Within HSE06, Ta substituting for Hf (15-fold site) in Hf3AlN in Cmcm (1 in 18) is found to have a density of states within about 0.4 eV of the Fermi level of 0.356 states/eV per atom.
NbWSe4 in Pmma was studied in optB88-vdW, where its density of states within about 0.4 eV of the Fermi level equals 0.539 states/eV per atom.
The point defect Zn_Fe in Hf2FeIr in P4/mmm (1 of 8 replaced) was studied in r2SCAN, where its density of states within about 0.4 eV of the Fermi level equals 0.553 states/eV per atom, its spin polarisation near the Fermi level equals 20.63 %, its net spin moment of the cell equals 6.57 μB and its largest spin moment on one atom equals 1.757 μB.
The point defect Fe_Ni (site 3 of 4) in CaY3Ni8 in Cm (1 of 24 replaced) was studied in r2SCAN+rVV10, where its density of states within about 0.4 eV of the Fermi level equals 0.708 states/eV per atom, its spin polarisation near the Fermi level equals -15.31 %, its net spin moment of the cell equals 3.907 μB and its largest spin moment on one atom equals 2.877 μB.
Within PBEsol, the point defect Al_Si (next to 6 Pt and 3 Zr) in Zr3Pt4Si4 in C2/m (1 of 12 replaced) (remark: doubtful: it relaxed to a cell whose proportions differ from the given one's by over 8%) is found to have a density of states within about 0.4 eV of the Fermi level of 0.345 states/eV per atom.
The point defect I_Se in Ti5Se4 in I4/m (1 of 12 replaced) was studied in PBEsol, where its density of states within about 0.4 eV of the Fermi level equals 0.717 states/eV per atom.
The point defect Pb_Sn (3-fold site) in SnSTe in R3m (1 of 8 replaced) was studied in r2SCAN, where its density of states within about 0.4 eV of the Fermi level equals 0.280 states/eV per atom.
Within PBEsol, the point defect Ni_Au (site 1 of 3) in PtAu3 in Pmm2 (1 of 24 replaced) is found to have a density of states within about 0.4 eV of the Fermi level of 0.569 states/eV per atom.
Within r2SCAN, Zr3AlN in Cmcm is found to have a density of states within about 0.4 eV of the Fermi level of 0.548 states/eV per atom.
Heusler Co2MnGa was studied in r2SCAN+rVV10, where its density of states within about 0.4 eV of the Fermi level equals 0.759 states/eV per atom, its spin polarisation near the Fermi level equals 14.33 % and its largest spin moment on one atom equals 2.970 μB. Experiment gives it an ordered moment of 3 μB (L21, for Mn).
Within r2SCAN, the neutral point defect V_K in K2TaSnO6 in Fm-3m (30 atoms per supercell) is found to have a density of states within about 0.4 eV of the Fermi level of 0.584 states/eV per atom.
The point defect Ti_Sn in A15 Mo3Sn (1 of 8 replaced) was studied in r2SCAN+SOC, where its density of states within about 0.4 eV of the Fermi level equals 0.562 states/eV per atom.
The neutral point defect V_Ca in Ca3YAu4 in Im-3m (32 atoms per supercell) was studied in PBEsol, where its density of states within about 0.4 eV of the Fermi level equals 0.637 states/eV per atom.
Within r2SCAN+SOC, the neutral point defect V_Pd (site 4 of 4) in Pd13Tl9 in P-3m1 (44 atoms per supercell) is found to have a density of states within about 0.4 eV of the Fermi level of 0.360 states/eV per atom.
Ag4Zn3 in P6/mmm was studied in LDA, where its density of states within about 0.4 eV of the Fermi level equals 0.324 states/eV per atom.
Within vdW-DF3-opt1, Mg2Sc6CO in Fm-3m is found to have a density of states within about 0.4 eV of the Fermi level of 0.945 states/eV per atom.